DFT results

formula & system & theory & remark & result \\
\hline
amorphous InGaZnO4 (cooled at 3 K/ps) & Ga atom (bonded to 4 O; 2.96 Å from the defect) at interstitial H (charge -1; as H on metal; nearest metals Zn at 1.6 Å, Zn at 1.8 Å, Ga at 2.8 Å, Ga at 3.0 Å and In at 3.1 Å) & DFT (r2SCAN) & such values missed their lab check; a learned potential made the glass; usually not the lowest form at this charge & ⁷¹Ga C_Q 13.3 MHz; electric field gradient asymmetry parameter 0.42 \\
gaseous SeH(NH2) & name: amidohydridoselenium & ωB97X-D3(BJ) & - & central atom–ligand distance d(Se–H) 1.476 angstrom; R_Se–N 1.840 angstrom; H–Se–N angle 101 degrees \\